Within r2SCAN, MgSc2SiO6 (R3) is found to have a mean atomic volume of 10 Å3/atom.
Within r2SCAN+D3(BJ)-ATM, Ga6Se5S (P3m1) (at 3 GPa) is found to have a mean atomic volume of 22 Å3/atom.
AlPbO3 (#162) was studied in MACE-MPA-0 (machine-learned potential), where its mean atomic volume equals 16 Å3/atom.
Within HSE06, BaMgTl3 (#119) is found to have a mean atomic volume of 32 Å3/atom.